{"formula": "MgCl2(10-14)", "case": "reaction Mg(NH2)* + Cl* → Mg vacancy + MgCl(NH2)(g) at a top Mg atom (originally bonded to 5 Cl), 1.56 nm² cell", "xc": "r2SCAN+rVV10", "remark": "not checked against measurements", "energy required for desorption of the etch product [eV]": 3.89}
{"formula": "GaF3(01-12) with a single GaF3 unit added", "case": "reaction GaCl* + 2 F* → GaF2Cl(g) at the added Ga atom (originally bonded to 6 F), cell area 2.01 nm²", "xc": "rev-vdW-DF2//r2SCAN+rVV10", "remark": "not checked against measurements", "energy required for desorption of the etch product [eV]": 2.09}
{"formula": "NiCl2(10-14) with a single NiCl2 unit added", "case": "reaction Ni(hfac)2* → Ni(hfac)2(g) at the added Ni atom (originally bonded to 4 Cl), cell area 1.44 nm²", "xc": "r2SCAN+rVV10", "remark": "not checked against measurements; a structure isn't fully relaxed; another spin state is close in energy; crowded by its periodic images", "energy required for desorption of the etch product [eV]": 1.64}
{"formula": "beta-ZrF4 (-111)", "case": "reaction ZrCl4* → Zr vacancy + ZrCl4(g) at a top Zr atom (originally bonded to 6 F), cell area 1.80 nm²", "xc": "r2SCAN+rVV10", "remark": "not checked against measurements; a state may be metastable", "energy required for desorption of the etch product [eV]": 1.53}
{"formula": "clean MgO(100)", "case": "reaction MgCl2(TMEDA)* + 2 H* (on O) → Mg vacancy holding 2 H + MgCl2(TMEDA)(g) (TMEDA = tetramethylethylenediamine) at a top Mg atom (originally bonded to 5 O), cell area 1.41 nm²", "xc": "rev-vdW-DF2//r2SCAN+rVV10", "remark": "not checked against measurements; a state may be metastable", "energy required for desorption of the etch product [eV]": 1.69}
{"formula": "amorphous AlF3 (a-AlF3)", "case": "reaction Al(CH3)2* + F* → Al vacancy + AlF(CH3)2(g) at a top Al atom (originally bonded to 5 F), cell area 1.39 nm²", "xc": "rev-vdW-DF2//r2SCAN+rVV10", "remark": "not checked against measurements; a state may be metastable; one site of one small amorphous model", "energy required for desorption of the etch product [eV]": 2.56}
{"formula": "fluorine-passivated β-Ga2O3(010) with 11.6 fluorine atoms per nm²", "case": "reaction GaH* + 2 F* → Ga vacancy + GaHF2(g) at a top Ga atom (originally bonded to 3 F and 2 O), cell area 1.37 nm²", "xc": "rev-vdW-DF2//r2SCAN+rVV10", "remark": "not checked against measurements; a state may be metastable; the surface is metastable, as it has a lower form", "energy required for desorption of the etch product [eV]": 3.64}
{"formula": "(01-12) InF3", "case": "reaction In(hfac)2* + F* → In vacancy + InF(hfac)2(g) at a top In atom (originally bonded to 6 F), cell area 1.17 nm²", "xc": "RPBE//r2SCAN+rVV10", "remark": "not checked against measurements; a state may be metastable; crowded by its periodic images", "energy required for desorption of the etch product [eV]": 0.36}
{"formula": "amorphous HfF4", "case": "reaction Hf(hfac)4* → Hf vacancy + Hf(hfac)4(g) at a top Hf atom (originally bonded to 6 F), 1.39 nm² cell", "xc": "ωB97M-V//r2SCAN+rVV10", "remark": "not checked against measurements; a state may be metastable; crowded by its periodic images; one site of one small amorphous model", "energy required for desorption of the etch product [eV]": 2.10}
{"formula": "(001) SnF4", "case": "reaction Sn(PMe3)* + 4 F* → Sn vacancy + SnF4(PMe3)(g) at a top Sn atom (originally bonded to 6 F), cell area 1.65 nm²", "xc": "r2SCAN+rVV10", "remark": "not checked against measurements; a state may be metastable", "energy required for desorption of the etch product [eV]": 5.51}
{"formula": "F-covered bixbyite Y2O3(111) with 3.1 F atoms per nm²", "case": "reaction Y(hfac)* + 2 F* → Y vacancy + YF2(hfac)(g) at a top Y atom (originally bonded to 3 O and 3 F), cell area 1.94 nm²", "xc": "rev-vdW-DF2//r2SCAN+rVV10", "remark": "not checked against measurements; a state may be metastable", "energy required for desorption of the etch product [eV]": 6.84}
{"formula": "(110) MgF2", "case": "reaction Mg(TMEDA)* + 2 F* → Mg vacancy + MgF2(TMEDA)(g) (TMEDA = tetramethylethylenediamine) at a top Mg atom (originally bonded to 5 F), cell area 1.58 nm²", "xc": "HSE06-D3(BJ)//r2SCAN+rVV10", "remark": "not checked against measurements", "energy required for desorption of the etch product [eV]": 5.89}